amorphous SiO₂ slab terminated with OH at an areal density of 4.1 nm⁻², etch step (*O)SiF3 + HBr(g) → *OH + SiBrF3(g) (HBr breaking the last Si-O back bond; once the site has reacted with 2 HF), at the Si that starts bonded to F at 1.56, F at 1.57, F at 1.57 and O at 1.60 Å, whose 1.60 Å bond breaks, 1.45 nm² cell by RPBE//r²SCAN+rVV10 (remark: not checked against measurements; a better way to the gas may need less; one patch of a glass that a learned potential made; one site of one small amorphous model; the surface is metastable, as it has a lower form) -> desorption energy E_des of the volatile product -0.06 eV